Computed values

Q: What does r2SCAN+rVV10 give for Fm-3m ZrN(100) on I4/mmm SrO2(001) (remark: this method failed a lab check: work of separation)?
A: The W_sep is 4.00 J/m^2.